Calculated properties

Q: What does PBEsol+D3(BJ) give for wurtzite cadmium(II) selenide (10-10) [P63mc] (d_slab = 7.4 Å)?
A: The electron affinity is 4.37 eV.
Experimentally, CdSe (wurtzite, P63mc) has an electron affinity of 4.95 eV (300 K).

Q: What does PBEsol give for a neutral Cu vacancy in Al5CuMoW [P4/mmm] (32-atom host supercell)?
A: The density of states within about 0.4 eV of the Fermi level is 0.195 states/eV per atom.